Simulation summary

crystal, system, functional, remark, change in zero-point energy on sublimation [kJ/mol]
the sublimation Mn2(C7H12N3)2(C5H5)2(s) → Mn2(C7H12N3)2(C5H5)2(g) (C7H12N3 has SMILES C1CN=C2[N-]CCCN2C1), "molecular crystal, space group P-1, 1 formula unit per primitive cell", rev-vdW-DF2, "this method missed its lab check on differences between like compounds; the crystal's bond lengths may be wrong, to judge by measurements", -5.9
solid Ba(C5Me5)2(C4H13N3) (C4H13N3 has SMILES NCCNCCN), "molecular crystal, space group C2/c, 4 formula units per primitive cell, an ordered model of a disordered crystal", rev-vdW-DF2, this method missed its lab check on differences between like compounds, -3.9
solid Fe(C5H4Br)2 (C5H4Br has SMILES Brc1ccc[cH-]1), "molecular crystal, space group P21, 2 formula units per primitive cell", rev-vdW-DF2, this method missed its lab check on differences between like compounds, -1.6